DFT-r2SCAN run on monoclinic ZrHfO4 in Pc, H interstitial defect paired with a H interstitial defect, polar orthorhombic phase, Hf and Zr in alternate (001) planes, charge 0, C1 symmetry, atom: one of the defect's two H, with 1 H, 1 Zr and 2 Hf as neighbours finished: on-site force constant (stiffest axis, with all other atoms held) = 33.5 eV/Å², on-site force constant (middle axis, with all other atoms held) = 3.18 eV/Å², on-site force constant (softest axis, with all other atoms held) = 1.23 eV/Å², harmonic zero-point energy with H less that with D = 71 meV
DFT-r2SCAN run on diamond cubic Si in Fd-3m, interstitial Li next to interstitial O, charge +1, Cs symmetry, atom: the defect's Li, with 1 O and 10 Si as neighbours finished: on-site force constant (stiffest axis, with all other atoms held) = 6.60 eV/Å², on-site force constant (middle axis, with all other atoms held) = 3.30 eV/Å², on-site force constant (softest axis, with all other atoms held) = 3.28 eV/Å²
DFT-r2SCAN run on beta-Si3N4 in P63/m, vacancy of N next to interstitial H, charge +2, Cs symmetry, atom: the defect's H, with 2 Si as neighbours finished: on-site force constant (stiffest axis, with all other atoms held) = 4.64 eV/Å², on-site force constant (middle axis, with all other atoms held) = 4.36 eV/Å², on-site force constant (softest axis, with all other atoms held) = 3.02 eV/Å², harmonic zero-point energy with H less that with D = 56 meV
DFT-r2SCAN run on α-quartz SiO2 in P3221, As on Si's site next to F on O's site, charge 0, C1 symmetry, atom: the defect's F, with 1 Si as neighbours finished: on-site force constant (stiffest axis, with all other atoms held) = 37.5 eV/Å², on-site force constant (middle axis, with all other atoms held) = 4.05 eV/Å², on-site force constant (softest axis, with all other atoms held) = 3.49 eV/Å²
DFT-r2SCAN run on GaN, N on the Ga site, charge 0, C3v symmetry, atom: the defect's N, with 3 N as neighbours (remark: the structure may be metastable in r2SCAN; further local modes may be missing; may depend on the cell's size and k-points) finished: on-site force constant (stiffest axis, with all other atoms held) = 17.5 eV/Å², on-site force constant (middle axis, with all other atoms held) = 14.4 eV/Å², on-site force constant (softest axis, with all other atoms held) = 14.1 eV/Å²
DFT-r2SCAN run on 4H-SiC, H interstitial defect paired with C-site S, 4H polytype, charge +1, Cs symmetry, atom: the defect's H, with 3 Si as neighbours finished: on-site force constant (stiffest axis, with all other atoms held) = 17.1 eV/Å², on-site force constant (middle axis, with all other atoms held) = 7.29 eV/Å², on-site force constant (softest axis, with all other atoms held) = 6.16 eV/Å², harmonic zero-point energy with H less that with D = 87 meV
DFT-r2SCAN run on monoclinic HfO2 in P21/c, H interstitial defect paired with O-site N, charge 0, at a 3-fold site of O, C1 symmetry, atom: the defect's H, with 1 N and 2 Hf as neighbours finished: on-site force constant (stiffest axis, with all other atoms held) = 39.9 eV/Å², on-site force constant (middle axis, with all other atoms held) = 2.86 eV/Å², on-site force constant (softest axis, with all other atoms held) = 1.65 eV/Å², harmonic zero-point energy with H less that with D = 85 meV
DFT-r2SCAN run on tetragonal rutile SnO2, H interstitial defect paired with Sn-site In, charge 0, C1 symmetry, atom: the defect's H, with 1 O as neighbours finished: on-site force constant (stiffest axis, with all other atoms held) = 41.0 eV/Å², on-site force constant (middle axis, with all other atoms held) = 4.89 eV/Å², on-site force constant (softest axis, with all other atoms held) = 2.08 eV/Å², harmonic zero-point energy with H less that with D = 92 meV
DFT-r2SCAN run on ZnO, missing O atom paired with O-site N, charge -1, Cs symmetry, atom: the defect's N, with 4 Zn as neighbours finished: on-site force constant (stiffest axis, with all other atoms held) = 18.3 eV/Å², on-site force constant (middle axis, with all other atoms held) = 18.3 eV/Å², on-site force constant (softest axis, with all other atoms held) = 16.3 eV/Å²
DFT-r2SCAN run on c-In2O3, N interstitial defect, charge +1, C1 symmetry, atom: the defect's N, with 1 O and 3 In as neighbours finished: on-site force constant (stiffest axis, with all other atoms held) = 59.7 eV/Å², on-site force constant (middle axis, with all other atoms held) = 9.11 eV/Å², on-site force constant (softest axis, with all other atoms held) = 3.75 eV/Å²
DFT-r2SCAN run on tetragonal HfSiO4 in I41/amd, H interstitial defect, charge -1, C2h symmetry, atom: the defect's H, with 2 Si as neighbours finished: on-site force constant (stiffest axis, with all other atoms held) = 17.5 eV/Å², on-site force constant (middle axis, with all other atoms held) = 7.57 eV/Å², on-site force constant (softest axis, with all other atoms held) = 3.47 eV/Å², harmonic zero-point energy with H less that with D = 82 meV
DFT-r2SCAN run on 2H-WSe2, missing W atom paired with Se-site O, 2H polytype, at the measured lattice, charge 0, Cs symmetry, atom: the defect's O, with 2 W as neighbours (remark: the ground state's spin is unsure) finished: on-site force constant (stiffest axis, with all other atoms held) = 20.1 eV/Å², on-site force constant (middle axis, with all other atoms held) = 11.4 eV/Å², on-site force constant (softest axis, with all other atoms held) = 5.49 eV/Å²
DFT-r2SCAN run on InP, P-site N, charge 0, Td symmetry, atom: the defect's N, with 4 In as neighbours finished: on-site force constant (stiffest axis, with all other atoms held) = 9.31 eV/Å², on-site force constant (middle axis, with all other atoms held) = 9.31 eV/Å², on-site force constant (softest axis, with all other atoms held) = 9.29 eV/Å²
DFT-r2SCAN run on β-Ga2O3, H interstitial defect paired with O-site C, charge -1, at a 3-fold site of O, Cs symmetry, atom: the defect's H, with 1 C as neighbours finished: on-site force constant (stiffest axis, with all other atoms held) = 34.8 eV/Å², on-site force constant (middle axis, with all other atoms held) = 2.89 eV/Å², on-site force constant (softest axis, with all other atoms held) = 2.67 eV/Å², harmonic zero-point energy with H less that with D = 85 meV
DFT-r2SCAN run on bixbyite Y2O3, Y-site Si, charge +1, C2 symmetry, atom: the defect's Si, with 4 O as neighbours finished: on-site force constant (stiffest axis, with all other atoms held) = 37.1 eV/Å², on-site force constant (middle axis, with all other atoms held) = 32.9 eV/Å², on-site force constant (softest axis, with all other atoms held) = 32.0 eV/Å²
DFT-r2SCAN run on monoclinic ZrO2, O-site Cl paired with O-site C, charge +3, at a 3-fold site of O, C1 symmetry, atom: the defect's C, with 2 O and 5 Zr as neighbours finished: on-site force constant (stiffest axis, with all other atoms held) = 25.2 eV/Å², on-site force constant (middle axis, with all other atoms held) = 14.8 eV/Å², on-site force constant (softest axis, with all other atoms held) = 13.6 eV/Å²
DFT-r2SCAN run on α-Al2O3 in R-3c, C on Al's site next to a vacancy of Al, charge -2, C3 symmetry, atom: the defect's C, with 3 O as neighbours finished: on-site force constant (stiffest axis, with all other atoms held) = 73.5 eV/Å², on-site force constant (middle axis, with all other atoms held) = 73.1 eV/Å², on-site force constant (softest axis, with all other atoms held) = 21.2 eV/Å²
DFT-r2SCAN run on Ge, H interstitial defect paired with a F interstitial defect, at the measured lattice, charge 0, C3v symmetry, atom: the defect's H, with 2 Ge as neighbours (remark: the structure may be metastable in r2SCAN) finished: on-site force constant (stiffest axis, with all other atoms held) = 15.6 eV/Å², on-site force constant (middle axis, with all other atoms held) = 0.55 eV/Å², on-site force constant (softest axis, with all other atoms held) = 0.53 eV/Å², harmonic zero-point energy with H less that with D = 51 meV
DFT-r2SCAN run on InGaZnO4 in P2/m, Si on Ga's site next to Zn on Ga's site, Ga and Zn ordered in rows, charge 0, C1 symmetry, atom: the defect's Si, with 4 O as neighbours finished: on-site force constant (stiffest axis, with all other atoms held) = 46.6 eV/Å², on-site force constant (middle axis, with all other atoms held) = 41.1 eV/Å², on-site force constant (softest axis, with all other atoms held) = 29.5 eV/Å²
DFT-r2SCAN run on orthorhombic Si2N2O in Cmc21, O on the N site paired with N on the O site, charge 0, C1 symmetry, atom: the defect's O, with 3 Si as neighbours finished: on-site force constant (stiffest axis, with all other atoms held) = 30.2 eV/Å², on-site force constant (middle axis, with all other atoms held) = 18.6 eV/Å², on-site force constant (softest axis, with all other atoms held) = 8.14 eV/Å²